DFT results

LaNiGa3 in I-4m2, no. 119
functional: HSE
lowest optical phonon at the zone centre (negative if imaginary): 36.43 cm⁻¹

D022 VNi3 in I4/mmm
functional: PET-OMAD-S (machine-learned potential)
lowest optical phonon at the zone centre (negative if imaginary): 211.9 cm⁻¹

blue gold (AuIn2), under uniaxial strain of -0.75% in the [110] direction
functional: r²SCAN
lowest optical phonon at the zone centre (negative if imaginary): 112.3 cm⁻¹

VPd in P4/mmm
functional: HSE
lowest optical phonon at the zone centre (negative if imaginary): 158.9 cm⁻¹

Be3CdS2Se2 in R3m, no. 160, using the Be3ZnS2Se2 cell parameters
functional: r²SCAN
lowest optical phonon at the zone centre (negative if imaginary): 34.53 cm⁻¹
mean electronic relative permittivity: 5.680
long-wavelength refractive index (mean over directions): 2.383
birefringence (extraordinary less ordinary index): 0.071

HfSi in Cmcm
functional: HISS
lowest optical phonon at the zone centre (negative if imaginary): 121.2 cm⁻¹

YSc3Al2N6 in P2/m, no. 10
functional: r²SCAN
lowest optical phonon at the zone centre (negative if imaginary): -85.78 cm⁻¹

Pb2Fe2OS2F2 in I4/mmm, at 4 GPa
functional: r²SCAN
lowest optical phonon at the zone centre (negative if imaginary): 51.10 cm⁻¹

AuP in Imma, no. 74
functional: GGA-PBEsol
lowest optical phonon at the zone centre (negative if imaginary): 48.48 cm⁻¹

In8NP7 in P-4m2, no. 115
functional: GGA-PBEsol
lowest optical phonon at the zone centre (negative if imaginary): 58.44 cm⁻¹

Cu4SnGeS6 in Cm, no. 8, under biaxial strain of +3% in the (100) plane
functional: GGA-PBEsol
lowest optical phonon at the zone centre (negative if imaginary): 62.38 cm⁻¹

Al3P2As in P3m1, no. 156, under uniaxial strain of +1.5% in the [1-100] direction
functional: r²SCAN
lowest optical phonon at the zone centre (negative if imaginary): 83.57 cm⁻¹
mean lattice thermal conductivity at 300 K: 57.19 W/(m K)
lattice thermal conductivity across the c axis at 300 K: 66.19 W/(m K)
lattice thermal conductivity along the c axis at 300 K: 39.20 W/(m K)
mean lattice thermal conductivity at 300 K with a single isotope of each element: 57.19 W/(m K)

SrPd2Al3 in P6/mmm
functional: PET-MAD-S 1.6 (machine-learned potential)
lowest optical phonon at the zone centre (negative if imaginary): 105.4 cm⁻¹

Hf3Ag in P4/mmm, no. 123
functional: PET-OMat-S (machine-learned potential)
lowest optical phonon at the zone centre (negative if imaginary): 88.77 cm⁻¹

MoNi5 in Cmmm, no. 65, at a pressure of 4 GPa
functional: PET-OMAD-S (machine-learned potential)
lowest optical phonon at the zone centre (negative if imaginary): 176.9 cm⁻¹

NaNiO2 in P21/c, no. 14, +4.5% shear, axes [100] and [010]
functional: PET-OMat-S (machine-learned potential)
lowest optical phonon at the zone centre (negative if imaginary): 115.5 cm⁻¹

WMoPt4 in P4/mmm, no. 123, +2.4% strain along [001], no Poisson relaxation
functional: SevenNet-l3i5 (machine-learned potential)
lowest optical phonon at the zone centre (negative if imaginary): 36.17 cm⁻¹

Rb2Ag2SeTe in P-6m2, no. 187, under biaxial strain of -2% in the (10-10) plane
functional: GGA-PBEsol
lowest optical phonon at the zone centre (negative if imaginary): 39.39 cm⁻¹

YZr2Rh3 in P4/mmm, no. 123
functional: HSE
lowest optical phonon at the zone centre (negative if imaginary): 54.14 cm⁻¹

hcp Ir in P63/mmc, +3.6% biaxial strain in the (11-20) plane
functional: MEAM (force field)
lowest optical phonon at the zone centre (negative if imaginary): 128.1 cm⁻¹

Ta2W3Mn in R-3m
functional: HSE
remark: doubtful
lowest optical phonon at the zone centre (negative if imaginary): 120.7 cm⁻¹

Sc2NbZn in P4/mmm, no. 123, -3.6% biaxial (100) strain at constant perpendicular cell length
functional: PET-OMat-S (machine-learned potential)
lowest optical phonon at the zone centre (negative if imaginary): 125.8 cm⁻¹

Zn2CdAl2 in I4/mmm
functional: GGA-PBEsol
lowest optical phonon at the zone centre (negative if imaginary): 57.71 cm⁻¹

Ca3AuN in Pm-3m, no. 221, under uniaxial strain of +2.4% in the [001] direction
functional: HSE12s
lowest optical phonon at the zone centre (negative if imaginary): 65.49 cm⁻¹

Mg2SeTe in I-42d, no. 122, under biaxial strain of -1.2% in the (001) plane
functional: GGA-PBEsol
lowest optical phonon at the zone centre (negative if imaginary): 56.31 cm⁻¹
mean electronic relative permittivity: 5.279
long-wavelength refractive index (mean over directions): 2.297
birefringence (extraordinary less ordinary index): 0.011

K2CdSnS4 in I-4, no. 82, at a pressure of 0.5 GPa
functional: r²SCAN
lowest optical phonon at the zone centre (negative if imaginary): 56.88 cm⁻¹
mean electronic relative permittivity: 4.242
long-wavelength refractive index (mean over directions): 2.059
birefringence (extraordinary less ordinary index): -0.101

Mg4Nb2O9 in P63/m, no. 176
functional: r²SCAN
lowest optical phonon at the zone centre (negative if imaginary): -142.5 cm⁻¹
mean electronic relative permittivity: 3.648
long-wavelength refractive index (mean over directions): 1.910
birefringence (extraordinary less ordinary index): -0.134

InB3P4 in P-4m2, no. 115
functional: GFN1-xTB (tight binding)
lowest optical phonon at the zone centre (negative if imaginary): -82.27 cm⁻¹

Ag2CdSiSeTe3 in Cm, -2.4% biaxial strain in the (100) plane
functional: GGA-PBEsol
lowest optical phonon at the zone centre (negative if imaginary): 16.39 cm⁻¹

B2AlP2As in I-4m2, no. 119
functional: PET-OMat-S (machine-learned potential)
lowest optical phonon at the zone centre (negative if imaginary): 158.7 cm⁻¹

BaGa3Sn in I4mm, no. 107
functional: GGA-PBEsol
lowest optical phonon at the zone centre (negative if imaginary): 52.96 cm⁻¹

In3Ga5P2As6 in R3m
functional: GGA-PBEsol
lowest optical phonon at the zone centre (negative if imaginary): 25.91 cm⁻¹